Calculations on orthorhombic DyMn2CoSi2 [Cmmm] with DFT-PBE yield a formation enthalpy of -0.53 eV atom⁻¹.
Calculations on hexagonal Mg3SeTe2 [P63mc] with DFT-PBE yield a formation enthalpy of -0.98 eV atom⁻¹.
Calculations on tetragonal RhCuAl2 [P4mm] with BLYP yield a formation enthalpy of -0.52 eV atom⁻¹.
With revTPSS, we obtain for Pt4VSi3 [Pm] (remark: doubtful: it includes the strain energy of another functional's geometry) a formation enthalpy of -0.52 eV atom⁻¹.
With DFT-r2SCAN, we obtain for monoclinic Co3PtSi8 [C2/m] a formation enthalpy of -0.43 eV atom⁻¹.
Calculations on tetragonal K3NbO8 [I-42m] with DFT-PBE yield a formation enthalpy of -1.42 eV atom⁻¹.
Calculations on rhombohedral Hf2VWMn4 [R-3m] with AM05 (remark: doubtful: it includes the strain energy of another functional's geometry) yield a formation enthalpy of -0.16 eV atom⁻¹.
Calculations on orthorhombic CsFeTlF6 [Imma] with PBE+U yield a formation enthalpy of -2.54 eV atom⁻¹.